crystal	space group	method	result
Br4 Na1 Rb1 Zn1	P2_1/m, no. 11	r²SCAN+rVV10 shifted to the HSE06 gap	refractive index at 589 nm for light polarized along b 1.76; RI at 589 nm (along a) 1.77; refractive index n for 589 nm light polarised normal to (001) 1.77
Cs3AcSb2O6	P-3m1	r²SCAN+rVV10	mean Bader charge on cesium atoms 0.82 e; mean Bader charge on actinium atoms 2.32 e; mean Bader charge on antimony atoms 1.70 e; mean Bader charge on oxygen atoms -1.36 e
Hg1 Se1 Te1 Tl2	P2_1/m, no. 11	r²SCAN+rVV10	mean Bader charge on thallium atoms 0.49 e; mean Bader charge on mercury atoms 0.18 e; mean Bader charge on tellurium atoms -0.42 e; mean Bader charge on selenium atoms -0.75 e
Cs1 O7 P2 Pd1	C2, no. 5	DFT (r2SCAN)	electron band mass 5.70 mₑ